Calculated properties

formula & space group & theory & remark & energy relative to the I4/mmm order [meV/atom] \\
\hline
Co2NiSi6 & Cmcm & GFN1-xTB (tight binding) & - & -1.750 \\
AgZr2 & Cmcm & GGA-PBEsol & doubtful: it includes the strain energy of another functional's geometry & 108.5 \\